Simulation summary

DD-r2SCAN predicts that a substitutional Se impurity at the Si site (Se_Si) in zinc-blende Si0.5Ge0.5 (atomically ordered alloy, global-minimum geometry for each charge state q) (remark: not checked against measurements) has an isotropic elastic dipole in charge state +2 with the Fermi level at the VBM (positive for lattice expansion) of 5.2 eV.
r2SCAN predicts that a W interstitial (W_i) in diamond-cubic Ge [No. 227] (in the most stable geometry along its diffusion pathway) (remark: a rival form or path lies close; this method missed its lab check) has a principal value of the isotropic elastic dipole tensor, P, for q = 0 (positive = expansive) of 4.3 eV.
RPBE predicts that a vacancy of Al in Al [Fm-3m] (remark: the same calculation in PBEsol missed its lab check) has a principal value of the isotropic elastic dipole tensor, P (positive = expansive) of -2.5 eV.
DD-r2SCAN predicts that C at a substitutional site (C_Si) in diamond cubic Si (most stable configuration of each charge state) has a principal value of the isotropic elastic dipole tensor, P, for q = 0 (positive = expansive) of -15.5 eV.
r2SCAN predicts that a vacancy of Ir in fcc Ir [Fm-3m] (in the lowest form on its migration path) (remark: the same calculation in PBEsol missed its lab check) has a principal value of the isotropic elastic dipole tensor, P (positive = expansive) of -12.7 eV.
r2SCAN predicts that Li at a substitutional site (Li_Mo) in body-centered cubic Mo (remark: the same calculation in PBEsol missed its lab check) has a principal value of the isotropic elastic dipole tensor, P (positive = expansive) of -4.9 eV.
r2SCAN predicts that a Co vacancy (V_Co) in fluorite-type CoSi2 (remark: not checked against measurements) has a principal value of the isotropic elastic dipole tensor, P (positive = expansive) of -4.5 eV.
PBEsol predicts that a Li interstitial (Li_i) in zinc-blende InP (in the most stable geometry along its diffusion pathway) (remark: the same calculation in r2SCAN missed its lab check) has an isotropic elastic dipole in charge state +1 with the Fermi level at the VBM (positive for lattice expansion) of 3.6 eV.
PBEsol predicts that a substitutional Zr impurity at the Al site (Zr_Al) in beta-NiAl (remark: not checked against measurements) has a principal value of the isotropic elastic dipole tensor, P (positive = expansive) of 10.5 eV.
r2SCAN gives a substitutional Ge impurity at the Ni site (Ge_Ni) in fluorite-type NiSi2 (remark: not checked against measurements) a principal value of the isotropic elastic dipole tensor, P (positive = expansive) of 15.9 eV.
r2SCAN gives Y at a substitutional site (Y_C) in diamond (C) (most stable configuration of each charge state) an isotropic elastic dipole in charge state -1 with the Fermi level at the VBM (positive for lattice expansion) of 49.9 eV.
DD-r2SCAN gives a substitutional Cr impurity at the Mg site (Cr_Mg) in rock-salt MgO (most stable configuration of each charge state) (remark: the supercell may bias an open shell's anisotropy; not checked against measurements) an isotropic elastic dipole in charge state +1 with the Fermi level at the VBM (positive for lattice expansion) of -0.8 eV.
PBEsol predicts that a B interstitial (B_i) in fcc Au (in the most stable geometry along its diffusion pathway) (remark: this method missed its lab check) has a principal value of the isotropic elastic dipole tensor, P (positive = expansive) of 10.5 eV.
PBEsol predicts that a substitutional Cd impurity at the Sc site (Cd_Sc) in L12 Al3Sc [No. 221] (remark: not checked against measurements) has a principal value of the isotropic elastic dipole tensor, P (positive = expansive) of 3.6 eV.
r2SCAN predicts that a Zr-vacancy complex (V_Ag–Zr_Ag) in cubic Ag [No. 225] (in the most stable geometry along its diffusion pathway) (remark: a rival form or path lies close; the same calculation in PBEsol missed its lab check) has a principal value of the isotropic elastic dipole tensor, P (positive = expansive) of -0.3 eV.
r2SCAN predicts that a substitutional Ti impurity at the Ga site (Ti_Ga) in ZB GaAs (most stable configuration of each charge state) has an isotropic elastic dipole in charge state +1 with the Fermi level at the VBM (positive for lattice expansion) of 2.7 eV.
PBEsol gives W at a substitutional site (W_Cu) in fcc Cu (remark: this method missed its lab check) a principal value of the isotropic elastic dipole tensor, P (positive = expansive) of 6.0 eV.
r2SCAN predicts that vanadium (V, which isn't a vacancy) on Al's site in B2 RuAl [Pm-3m] (remark: not checked against measurements) has a principal value of the isotropic elastic dipole tensor, P (positive = expansive) of -0.2 eV.
PBEsol gives a substitutional Si impurity at the N site (Si_N) in rock-salt TiN (remark: not checked against measurements) a principal value of the isotropic elastic dipole tensor, P (positive = expansive) of 22.4 eV.
HSE06 gives a Pd interstitial (Pd_i) in 3C-SiC [No. 216] (in the most stable geometry along its diffusion pathway) (remark: a rival form or path lies close; not checked against measurements) a principal value of the isotropic elastic dipole tensor, P, for q = 0 (positive = expansive) of 25.2 eV.
r2SCAN gives a substitutional Mg impurity at the Ta site (Mg_Ta) in rock-salt TaC [No. 225] (remark: not checked against measurements) a principal value of the isotropic elastic dipole tensor, P (positive = expansive) of -0.5 eV.
PBEsol predicts that Cd at a substitutional site (Cd_Ni) in fcc Ni (remark: the same calculation in RPBE missed its lab check) has a principal value of the isotropic elastic dipole tensor, P (positive = expansive) of 11.2 eV.
r2SCAN predicts that Cd on Nb's site in Nb [Im-3m] (remark: the same calculation in PBEsol missed its lab check) has a principal value of the isotropic elastic dipole tensor, P (positive = expansive) of 2.1 eV.
RPBE gives Nb at a substitutional site (Nb_Ta) in bcc Ta (remark: the same calculation in PBEsol missed its lab check) a principal value of the isotropic elastic dipole tensor, P (positive = expansive) of -0.2 eV.